compound & space group & method & remark & total energy with respect to the R-3m structure [meV per atom] \\
\hline
bismuth selenide (Bi$_2$Se$_3$) & Immm & GFN1-xTB (tight binding) & - & 243.0 \\
ordered Mg$_{0.75}$Zn$_{0.25}$O & P4/mmm & RPBE+D3 & - & 0.70 \\
cadmium chloride (CdCl$_2$) & Fm-3m & PBE+D3 & doubtful: it includes the strain energy of another functional's geometry & 213.6 \\
antimony (Sb) & Im-3m & r2SCAN+D4 & doubtful & 292.4 \\
wurtzite SiGe & P63mc & PW91 & doubtful: it includes the strain energy of another functional's geometry & 20.62 \\
ordered Si$_{0.5}$Sn$_{0.5}$ & Fm-3m & DFT-PBEsol & doubtful: it includes the strain energy of another functional's geometry & 49.43 \\
GST124 (GeSb$_2$Te$_4$) & I-4m2 & WC & doubtful: it includes the strain energy of another functional's geometry & 16.61 \\
cesium oxide (Cs$_2$O) & Pnma & DFT (LDA) & doubtful: it includes the strain energy of another functional's geometry & 57.07 \\
MgS$_2$ & P6$_3$/mmc & revPBE+D4 & - & 2.43 \\
titanium monosulfide (TiS) & Fm-3m & PW91 & doubtful: it includes the strain energy of another functional's geometry & 135.2 \\
HfZrO4 & Cmmm & SevenNet-0 (machine-learned potential) & - & -41.85 \\
indium(III) telluride (In$_2$Te$_3$) & C2/m & rev-vdW-DF2 & doubtful: it includes the strain energy of another functional's geometry & 40.29 \\
ordered Ti$_{0.5}$Zr$_{0.5}$O$_2$ & Cmmm & DFT (LDA) & doubtful: it includes the strain energy of another functional's geometry & -63.54 \\
AuAg & P-6m2 & EAM (force field) & - & 3.15 \\